{"compound": "monoclinic hafnium dioxide", "system": "Nb_Hf-Al_Hf associate, charge state 0", "method": "r2SCAN", "remark": "such values missed their lab check", "initial-state O 1s BE shift vs. pristine bulk (one atom, 1.0 Å from defect center) [eV]": 0.20, "initial-state O 1s BE shift vs. pristine bulk (one atom, 1.7 Å from defect center) [eV]": -0.09, "initial-state O 1s BE shift vs. pristine bulk (one atom, 2.4 Å from defect center) [eV]": -0.26, "initial-state O 1s BE shift vs. pristine bulk (one atom, 2.5 Å from defect center) [eV]": 0.65, "initial-state O 1s BE shift vs. pristine bulk (one atom, 2.7 Å from defect center) [eV]": -0.32, "initial-state O 1s core-level binding-energy shift relative to the perfect crystal (single atom 2.9 Å from the defect center, lower value of the 2 inequivalent sites at that distance) [eV]": -0.30}
{"compound": "cubic Sc2O3", "space_group": "Ia-3", "system": "F on O's site next to Zr on Sc's site, charge 0, on the Sc site with 6 O at 2.08 to 2.16 Å", "method": "r2SCAN", "remark": "such values missed their lab check", "initial-state O 1s BE shift vs. pristine bulk (one atom, 3.4 Å from defect center) [eV]": 0.14, "initial-state O 1s BE shift vs. pristine bulk (one atom, 3.5 Å from defect center) [eV]": 0.17, "initial-state O 1s BE shift vs. pristine bulk (one atom, 4.2 Å from defect center) [eV]": 0.12, "initial-state O 1s BE shift vs. pristine bulk (one atom, 4.4 Å from defect center) [eV]": 0.06, "initial-state O 1s BE shift vs. pristine bulk (one atom, 4.6 Å from defect center) [eV]": 0.26}
{"compound": "baddeleyite (zirconium oxide)", "system": "point defect Au_Zr, charge state -3", "method": "r2SCAN", "remark": "such values missed their lab check", "mean initial-state O 1s binding energy shift of 2 atoms at 3.4 Å from the defect centre, relative to the pristine crystal [eV]": -0.37, "initial-state O 1s BE shift vs. pristine bulk (one atom, 3.5 Å from defect center) [eV]": -0.43, "initial-state O 1s BE shift vs. pristine bulk (one atom, 3.9 Å from defect center) [eV]": -0.32}
{"compound": "α-aluminium oxide", "system": "Zr_Al-Si_Al associate, charge state 0", "method": "r2SCAN", "remark": "such values missed their lab check", "mean initial-state O 1s binding energy shift of 3 atoms at 1.9 Å from the defect centre, relative to the pristine crystal [eV]": -0.78, "mean initial-state O 1s binding energy shift of 3 atoms at 2.5 Å from the defect centre, relative to the pristine crystal [eV]": 0.90, "mean initial-state O 1s binding energy shift of 3 atoms at 3.1 Å from the defect centre, relative to the pristine crystal [eV]": -0.37}
{"compound": "alpha-quartz germanium oxide", "system": "V_O-Hf_Ge associate, charge state +2", "method": "r2SCAN", "remark": "such values missed their lab check", "initial-state O 1s BE shift vs. pristine bulk (one atom, 2.3 Å from defect center) [eV]": 0.43, "initial-state O 1s BE shift vs. pristine bulk (one atom, 2.7 Å from defect center) [eV]": 1.22, "initial-state Ge 2p BE shift vs. pristine bulk (one atom, 2.8 Å from defect center) [eV]": 1.64, "initial-state O 1s BE shift vs. pristine bulk (one atom, 2.8 Å from defect center) [eV]": 1.33, "initial-state O 1s core-level binding-energy shift relative to the perfect crystal (single atom 3.0 Å from the defect center, lower value of the 2 inequivalent sites at that distance) [eV]": 0.18, "initial-state O 1s core-level binding energy shift relative to the pristine crystal for an atom 3.0 Å from the defect center (higher value of 2 inequivalent site types at that distance) [eV]": 0.33}
{"compound": "HfZrO4", "space_group": "Pc", "system": "La on Zr's site next to Sr on Hf's site, polar orthorhombic phase, Hf and Zr in alternate (001) planes, charge -1", "method": "r2SCAN", "remark": "such values missed their lab check", "initial-state O 1s BE shift vs. pristine bulk (one atom, 3.1 Å from defect center) [eV]": 2.76, "initial-state O 1s core-level binding-energy shift relative to the perfect crystal (single atom 3.2 Å from the defect center, lower value of the 2 inequivalent sites at that distance) [eV]": -0.61, "initial-state O 1s core-level binding energy shift relative to the pristine crystal for an atom 3.2 Å from the defect center (higher value of 2 inequivalent site types at that distance) [eV]": -0.06, "initial-state O 1s BE shift vs. pristine bulk (one atom, 3.5 Å from defect center) [eV]": -0.49, "initial-state O 1s BE shift vs. pristine bulk (one atom, 3.6 Å from defect center) [eV]": 0.01, "initial-state O 1s BE shift vs. pristine bulk (one atom, 3.8 Å from defect center) [eV]": -0.51}